{"formula": "Sc₅SeS₄", "sg": "R-3m", "xc": "r2SCAN", "volume-normalised absorption cross-section of a small spherical particle in water over 400–700 nm [μm²/μm³]": 51, "volume-normalised absorption cross-section of a small spherical particle in water over 700–1350 nm [μm²/μm³]": 4.5}
{"formula": "ScTi₅", "sg": "P-62m", "xc": "r2SCAN", "volume-normalised absorption cross-section of a small spherical particle in water over 400–700 nm [μm²/μm³]": 13, "volume-normalised absorption cross-section of a small spherical particle in water over 700–1350 nm [μm²/μm³]": 4.0}
{"formula": "LiLaGe", "sg": "P-62m", "xc": "r2SCAN", "volume-normalised absorption cross-section of a small spherical particle in water over 400–700 nm [μm²/μm³]": 13, "volume-normalised absorption cross-section of a small spherical particle in water over 700–1350 nm [μm²/μm³]": 2.6}
{"formula": "Nb2PdSe2S4", "sg": "C2/m", "xc": "r²SCAN+rVV10", "volume-normalised absorption cross-section of a small spherical particle in water over 400–700 nm [μm²/μm³]": 8.9, "volume-normalised absorption cross-section of a small spherical particle in water over 700–1350 nm [μm²/μm³]": 5.3}
{"formula": "PrYbSe₃", "sg": "Cmcm", "xc": "r²SCAN+rVV10", "volume-normalised absorption cross-section of a small spherical particle in water over 400–700 nm [μm²/μm³]": 4.2, "volume-normalised absorption cross-section of a small spherical particle in water over 700–1350 nm [μm²/μm³]": 4.4}
{"formula": "Sc2RuRh", "sg": "P4/mmm", "xc": "r2SCAN", "volume-normalised absorption cross-section of a small spherical particle in water over 400–700 nm [μm²/μm³]": 17, "volume-normalised absorption cross-section of a small spherical particle in water over 700–1350 nm [μm²/μm³]": 7.4}
{"formula": "YFe₂C₂", "sg": "Fddd", "xc": "r2SCAN", "volume-normalised absorption cross-section of a small spherical particle in water over 400–700 nm [μm²/μm³]": 16, "volume-normalised absorption cross-section of a small spherical particle in water over 700–1350 nm [μm²/μm³]": 4.8}
{"formula": "WPt₉Zn₂", "sg": "P4/mmm", "xc": "r2SCAN", "volume-normalised absorption cross-section of a small spherical particle in water over 400–700 nm [μm²/μm³]": 9.2, "volume-normalised absorption cross-section of a small spherical particle in water over 700–1350 nm [μm²/μm³]": 2.8}
{"formula": "Sc₂IrZn", "sg": "Fm-3m", "xc": "r2SCAN", "volume-normalised absorption cross-section of a small spherical particle in water over 400–700 nm [μm²/μm³]": 17, "volume-normalised absorption cross-section of a small spherical particle in water over 700–1350 nm [μm²/μm³]": 8.9}
{"formula": "ScHfPtZn", "sg": "F-43m", "xc": "r2SCAN", "volume-normalised absorption cross-section of a small spherical particle in water over 400–700 nm [μm²/μm³]": 20, "volume-normalised absorption cross-section of a small spherical particle in water over 700–1350 nm [μm²/μm³]": 7.4}
{"formula": "Hf₃MoAl₈", "sg": "R3m", "xc": "r2SCAN", "volume-normalised absorption cross-section of a small spherical particle in water over 400–700 nm [μm²/μm³]": 11, "volume-normalised absorption cross-section of a small spherical particle in water over 700–1350 nm [μm²/μm³]": 4.8}
{"formula": "Y₂Au₂Ga₃", "sg": "C2/m", "xc": "r2SCAN", "volume-normalised absorption cross-section of a small spherical particle in water over 400–700 nm [μm²/μm³]": 17, "volume-normalised absorption cross-section of a small spherical particle in water over 700–1350 nm [μm²/μm³]": 5.2}